Computed values

PET-OMAD-S+D3(BJ) (machine-learned potential) gives an ultrathin sheet of β-GaSe (P63/mmc, hexagonal) (1 layer) a formation energy from the elements of -0.4 eV atom⁻¹.
DFT-PBE predicts that Ge substituting for Sn in V6SnSb (Pm-3) (1 in 4) has an a of 4.924 Å, an avg. dopant–NN distance (12 neighbors) of 2.686 Å and a volume change per atom of -1.416 %.
DFT-PBE predicts that tetragonal palladium silicide (PdSi) (P4/nmm, tetragonal) has a formation energy from the elements of -0.5 eV atom⁻¹. As measured, PdSi (Pnma) has a formation enthalpy of -57.7 kJ/mol (298 K).
SevenNet-l3i5 (machine-learned potential) predicts that a neutral Zr vacancy in ZrTaIr2Si2 (Pmn21) (24-atom cell, from the pure elements) has a formation energy of 3.1 eV.